Formula; Symmetry; Case; Method; Magnetization M [Bohr magnetons per atom]
CoPd2Ni; R3m, no. 160; -; SOGGA11; 0.76
TaMoSi; -; (010) film, about 12 Å thick ({100} on the underlying tetragonal axes), with V for the outermost Ta; HSE06 hybrid DFT; 0.16
Cs2Rh2NiS4; -; thin film exposing the (110) face, ca. 8 Å thick, in the ordered crystal's own setting, outermost S sites occupied by Te; r2SCAN meta-GGA; 0.24
MnPd2O6; P-31m, no. 162; -; B3PW91; 0.33
BaRuPtO6; P312, no. 149; (11-20) facet, d_slab = 5.3 Å; DFT (PBEsol); 0.00
ScNiC2; -; thin film exposing the (100) face, approx. thickness 8 Å, Fe instead of the outermost Ni; HSE06 hybrid DFT; 0.25
Nb4VSn2; R-3m, no. 166; (10-11) facet, d_slab = 8.0 Å; HSE06 hybrid DFT; 0.09
NdTe3; Cmcm; sheet, 1 layer; LDA+U+SOC; 0.73
Co5InRhNi; Pm, no. 6; -; DFT (PBEsol); 1.12
ordered Co4Zn0.5Cd0.5Si3; R3, no. 146; -; DFT (PBEsol); 0.19
DyAu2Al2; P4/nmm; -; HSE06 hybrid DFT; 1.03
CaScTaIr2; -; (100) film, about 9 Å thick, with Rh for the outermost Ir; r2SCAN meta-GGA; 0.09
Mn3N2; R-3c, no. 167; (0001) facet, d_slab = 6.8 Å; AM05; 0.99
Mn9SiGe2; P-3m1; -; DFT-LDA; 1.38
Hf3MnIr2; P4/mmm, no. 123; (110) facet, d_slab = 9.2 Å; HSE03; 0.30
La3IrO7; Cmcm, no. 63; -; HISS; 0.18